Computed values

crystal & space group & method & remark & result \\
\hline
CoF$_{2}$(100) with a TiO$_{2}$(101) [I4$_{1}$/amd] overlayer & - & r2SCAN+rVV10 & - & work of separation (WoS) 0.851 J m-2; shortest nearest-neighbour distance across the interface 1.87 angstrom; potential step due to the interface dipole 0.0597 eV \\
CdO(100) with an Ir(111) overlayer & - & r2SCAN+rVV10 & - & shortest nearest-neighbour distance across the interface 2.24 angstrom; potential step due to the interface dipole 1.58 eV \\
La$_{3}$Au/Al$_{2}$O$_{3}$ & - & r²SCAN & a learned potential made the glass; this method failed a lab check: effective work function on HfO₂ & effective work function 3.40 eV \\
YBiHf2O8 & P1 & r²SCAN & - & incompressibility 172 GPa \\